Compound  Space group  Method  Real dielectric function ε1(633 nm)  Im(ε) at 633 nm
La4SiPTe2  P2/m  r²SCAN+rVV10  6.4  5.1
Ca2Ag3Sn  Fmmm  r2SCAN  -6.6  12
Au4AgCu2  Pbam  r2SCAN  -10  9.5
cubic Laves phase Ni2Zr  -  r2SCAN  -13  26